Calculations on MgCuZn2Se4 (No. 121) with GGA-PBEsol yield a cell volume per atom of 23 Å^3/atom.
With rev-vdW-DF2, we obtain for CI5NS2 (No. 2) (remark: doubtful: two programs disagree under rev-vdW-DF2) a harmonic mean of the directional hole effective masses of 1.869 m₀.